First-principles data

[DFT-PBEsol] Mg3HfNi8 (#8), neutral Ni vacancy (V(Ni)) (site 1 of 4), 36-atom cell: density of states within about 0.4 eV of the Fermi level = 0.880 states/eV per atom
[DFT-PBEsol] FeNi4 (#166): density of states within about 0.4 eV of the Fermi level = 1.315 states/eV per atom, spin polarisation near the Fermi level = -50.12 %, largest spin moment on one atom = 2.420 μB